First-principles data

- Sr6Pb2SO (Fm-3m): DFT (PBEsol) (remark: doubtful: the cell and its end members may not have kept one structure) excess enthalpy over a mechanical mixture of Pm-3m Sr3PbO and Pm-3m Sr3PbS -3.533 meV/atom